Calculated properties

Task: estimate the DFT-r2SCAN result for the (001) face of tetragonal PtMgBa (space group #129).
Answer: surface energy per unit area 0.2 J/m2

Q: What does DD-RSH-CAM with spin-orbit coupling give for tetragonal germanium disulphide (space group #137)?
A: The theoretical DD-RSH-CAM direct–fundamental gap difference Eg,dir − Eg is 0.15 eV.

Task: estimate the r2SCAN+rVV10 result for RbW2O6F (space group C2).
Answer: theoretical band gap 3.5 eV

Q: What does r2SCAN+rVV10 give for the (100) face of monoclinic Hg₂SO₃F₄ (space group #14)?
A: The E_vac − E_CBM (semilocal DFT) is 6.44 eV and the ionization potential (semilocal DFT) is 8.32 eV.

Task: estimate the DFT-r2SCAN result for the (110) face of cubic OsRe₇ (space group #225).
Answer: workfunction 4.5 eV

Q: What does DFT-r2SCAN give for Zn22Be3S24 (space group P1)?
A: The volume is 19 Å³ per atom.

Q: What does DFT-r2SCAN give for trigonal Be₅Ni₇ (space group #164)?
A: The theoretical band gap is 0.0 eV.

Q: What does DFT-r2SCAN give for the (101̄3) face of trigonal GaNi₃GeSi₄ (space group #156) (spin-unpolarized)?
A: The surface energy per unit area is 1.2 J/m2.

Q: What does DFT-r2SCAN give for the (101̄0) face of trigonal AlGaAu₂O₄ (space group #164)?
A: The surface energy per unit area is 0.9 J/m2.

Q: What does DFT-r2SCAN give for Li4Sr3CaGa3AlN8 (space group P-1)?
A: The magnetic moment is 0.0 μ_B/atom.

Q: What does DFT-r2SCAN give for the (118) face of tetragonal ordered Ta₀.₈Nb₀.₂Re (space group #139)?
A: The surface energy per unit area is 3.6 J/m2.

Q: What does DFT-r2SCAN give for hexagonal Nb₂Ta₂Si₂C₃ (space group #194)?
A: The mass per unit volume is 8.93 g/cm^3, the decomposition energy ΔEd (compound minus competing phases) is 136 meV atom⁻¹, the E_coh per atom is 7.28 eV atom⁻¹ and the density of states at the Fermi level is 0.40 per eV per atom.

Task: estimate the DFT-HSE06 result for rhombohedral Hg₃Si₄O₈ (space group #166).
Answer: theoretical band gap 0.9 eV

Task: estimate the DFT-r2SCAN result for orthorhombic Zr₂ON₂ (space group #70) (spin-unpolarized).
Answer: E_form -2.2 eV atom⁻¹

Q: What does r2SCAN+rVV10 give for monoclinic Nb₂KrF₁₂ (space group #12)?
A: The volume is 15 Å³ per atom.

Q: What does DFT-PBEsol give for PaV2Si2C (space group P4/mmm)?
A: The compression modulus is 203 GPa.